Calculated properties

formula, symmetry, case, functional, remark, result, measured
LaInSi2, P-3m1, -, SCAN, doubtful: it includes the strain energy of another functional's geometry, heat of formation -0.42 eV per atom, -
SnCoGe, F-43m, -, SOGGA, -, lowest zone-center optical phonon frequency (negative if imaginary) 162.0 cm⁻¹, -
BaSrAsI, R3m, +0.8% equibiaxial strain in (11-20), vdW-DF2, -, volume per atom 42.1 Å^3/atom, -
iron palladium, Fddd, -, HSE, -, max. atomic spin moment m_s 3.527 μB, "FePd (P4/mmm): ordered moment 2.9 μB (for Fe, neutron diffraction)"